{"compound": "orthorhombic PbMg39O40", "space_group": "Fmmm", "method": "the study of doping limits (r²SCAN, against HSE06's band edges)", "n-type pinning energy below the CBM [eV]": 4.28}
{"compound": "orthorhombic Cs2ZnTiTe4", "space_group": "Fddd", "method": "the study of doping limits (r²SCAN, against HSE06's band edges)", "n-type pinning energy below the CBM [eV]": 0.14}
{"compound": "monoclinic Li4CdGe2Te2Se5", "space_group": "Cc", "method": "the study of doping limits (r²SCAN+rVV10, against HSE06's band edges)", "n-type pinning energy below the CBM [eV]": 1.07, "VBM-referenced Fermi energy at the hole-doping limit [eV]": 0.97, "lesser of the p-type doping limit above EV and the n-type doping limit below EC [eV]": 0.97}
{"compound": "monoclinic NaMg2GaTe4", "space_group": "C2/m", "method": "the study of doping limits (r²SCAN+rVV10, against HSE06's band edges)", "n-type pinning energy below the CBM [eV]": 0.67, "VBM-referenced Fermi energy at the hole-doping limit [eV]": 1.21, "lesser of the p-type doping limit above EV and the n-type doping limit below EC [eV]": 0.67}
{"compound": "ilmenite-type ZnTiO3", "method": "the study of doping limits (r²SCAN, against HSE06's band edges)", "n-type pinning energy below the CBM [eV]": 0.74, "VBM-referenced Fermi energy at the hole-doping limit [eV]": 2.01}
{"compound": "tetragonal SrSnO3", "space_group": "I4/mcm", "method": "the study of doping limits (r²SCAN, against HSE06's band edges)", "n-type pinning energy below the CBM [eV]": -0.91, "VBM-referenced Fermi energy at the hole-doping limit [eV]": 1.03}
{"compound": "rhombohedral SrC2O2N2", "space_group": "R3c", "method": "the study of doping limits (r²SCAN, against HSE06's band edges)", "n-type pinning energy below the CBM [eV]": 1.39}
{"compound": "K27Li5Si32", "space_group": "R3", "method": "the study of doping limits (r²SCAN, against HSE06's band edges)", "n-type pinning energy below the CBM [eV]": 1.06, "VBM-referenced Fermi energy at the hole-doping limit [eV]": 1.33, "lesser of the p-type doping limit above EV and the n-type doping limit below EC [eV]": 1.06}
{"compound": "orthorhombic Zn4PSeSCl", "space_group": "Pmmn", "method": "the study of doping limits (r²SCAN+rVV10, against HSE06's band edges)", "n-type pinning energy below the CBM [eV]": 1.15, "VBM-referenced Fermi energy at the hole-doping limit [eV]": 0.30, "lesser of the p-type doping limit above EV and the n-type doping limit below EC [eV]": 0.30}
{"compound": "Cu2In2SiS6", "space_group": "Cc", "method": "the study of doping limits (r²SCAN, against HSE06's band edges)", "n-type pinning energy below the CBM [eV]": 0.26, "VBM-referenced Fermi energy at the hole-doping limit [eV]": 0.45, "higher of the two doping limits, each measured into the gap from its band edge [eV]": 0.45}
{"compound": "rhombohedral Ga2ZrSe4", "space_group": "R3m", "method": "the study of doping limits (r²SCAN+rVV10, against HSE06's band edges)", "n-type pinning energy below the CBM [eV]": -2.04}
{"compound": "monoclinic AgZn6AlTe2S6", "space_group": "Cm", "method": "the study of doping limits (r²SCAN, against HSE06's band edges)", "n-type pinning energy below the CBM [eV]": 0.97, "VBM-referenced Fermi energy at the hole-doping limit [eV]": 0.92, "lesser of the p-type doping limit above EV and the n-type doping limit below EC [eV]": 0.92}
{"compound": "trigonal CdZn2Sn3N6", "space_group": "P31m", "method": "the study of doping limits (r²SCAN+rVV10, against HSE06's band edges)", "n-type pinning energy below the CBM [eV]": -0.73, "VBM-referenced Fermi energy at the hole-doping limit [eV]": 1.41}
{"compound": "rhombohedral ordered Ga0.25Al0.75Sb", "space_group": "R3m", "method": "the study of doping limits (r²SCAN+rVV10, against HSE06's band edges)", "n-type pinning energy below the CBM [eV]": -0.15, "VBM-referenced Fermi energy at the hole-doping limit [eV]": -0.59}
{"compound": "monoclinic Cu6GeSi2S9", "space_group": "Cc", "method": "the study of doping limits (r²SCAN, against HSE06's band edges)", "n-type pinning energy below the CBM [eV]": 0.76}
{"compound": "trigonal ZrSe2", "space_group": "P-3m1", "method": "the study of doping limits (r²SCAN+rVV10, against HSE06's band edges)", "n-type pinning energy below the CBM [eV]": -1.07}
{"compound": "CuTi5TaO13", "space_group": "Cm", "method": "the study of doping limits (r²SCAN, against HSE06's band edges)", "n-type pinning energy below the CBM [eV]": 1.53}
{"compound": "monoclinic CsIr(SO4)2", "space_group": "C2/m", "method": "the study of doping limits (r²SCAN, against HSE06's band edges)", "n-type pinning energy below the CBM [eV]": 2.34}
{"compound": "monoclinic TlIn2AlS4", "space_group": "C2/c", "method": "the study of doping limits (r²SCAN, against HSE06's band edges)", "n-type pinning energy below the CBM [eV]": 0.98}
{"compound": "Cd2TeS", "space_group": "Pna21", "method": "the study of doping limits (r²SCAN, against HSE06's band edges)", "n-type pinning energy below the CBM [eV]": -0.63, "VBM-referenced Fermi energy at the hole-doping limit [eV]": -0.09}
{"compound": "InGeO3", "space_group": "P-31m", "method": "the study of doping limits (r²SCAN, against HSE06's band edges)", "n-type pinning energy below the CBM [eV]": -0.87, "VBM-referenced Fermi energy at the hole-doping limit [eV]": 1.48}
{"compound": "rhombohedral AgHgF3", "space_group": "R3c", "method": "the study of doping limits (r²SCAN, against HSE06's band edges)", "n-type pinning energy below the CBM [eV]": -0.23}
{"compound": "NaCl-type AgI", "method": "the study of doping limits (r²SCAN+rVV10, against HSE06's band edges)", "n-type pinning energy below the CBM [eV]": 0.91}
{"compound": "orthorhombic AgAu2Al3O6", "space_group": "Cmcm", "method": "the study of doping limits (r²SCAN, against HSE06's band edges)", "n-type pinning energy below the CBM [eV]": 1.15, "VBM-referenced Fermi energy at the hole-doping limit [eV]": -1.70}
{"compound": "tetragonal ordered AlSb0.5As0.5", "space_group": "I-42d", "method": "the study of doping limits (r²SCAN+rVV10, against HSE06's band edges)", "n-type pinning energy below the CBM [eV]": -0.28, "VBM-referenced Fermi energy at the hole-doping limit [eV]": -0.41, "lesser of the p-type doping limit above EV and the n-type doping limit below EC [eV]": -0.41}
{"compound": "Ca2Bi10O17", "space_group": "P1", "method": "the study of doping limits (r²SCAN+rVV10, against HSE06's band edges)", "n-type pinning energy below the CBM [eV]": 1.00, "VBM-referenced Fermi energy at the hole-doping limit [eV]": 1.53}
{"compound": "tetragonal Ca2ZnGaAsO3", "space_group": "P4/nmm", "method": "the study of doping limits (r²SCAN, against HSE06's band edges)", "n-type pinning energy below the CBM [eV]": 0.70}
{"compound": "tetragonal Mg2CdZnO4", "space_group": "I-42m", "method": "the study of doping limits (r²SCAN, against HSE06's band edges)", "n-type pinning energy below the CBM [eV]": -1.43, "VBM-referenced Fermi energy at the hole-doping limit [eV]": 0.26}
{"compound": "spinel Y2ZnSe4", "method": "the study of doping limits (r²SCAN+rVV10, against HSE06's band edges)", "n-type pinning energy below the CBM [eV]": -1.00, "VBM-referenced Fermi energy at the hole-doping limit [eV]": 0.26, "lesser of the p-type doping limit above EV and the n-type doping limit below EC [eV]": -1.00}
{"compound": "HfZrI8", "space_group": "C2", "method": "the study of doping limits (r²SCAN+rVV10, against HSE06's band edges)", "n-type pinning energy below the CBM [eV]": -0.59}
{"compound": "monoclinic LaPr3Ga4O12", "space_group": "Pm", "method": "the study of doping limits (r²SCAN, against HSE06's band edges)", "n-type pinning energy below the CBM [eV]": 1.07, "VBM-referenced Fermi energy at the hole-doping limit [eV]": 1.14}
{"compound": "trigonal ordered Sr0.25Ca0.75Se", "space_group": "P-3m1", "method": "the study of doping limits (r²SCAN+rVV10, against HSE06's band edges)", "n-type pinning energy below the CBM [eV]": -0.54, "VBM-referenced Fermi energy at the hole-doping limit [eV]": -0.67, "higher of the two doping limits, each measured into the gap from its band edge [eV]": -0.54}